First-principles data

We ran PET-MAD-S 1.6 (machine-learned potential) on a platinum-on-germanium substitution (Pt_{Ge}) in Co₇Ge₆Hf₄ (space group Im3̄m, cubic) (sublattice concentration 1/12) and found that its substitution energy is 0.5 eV.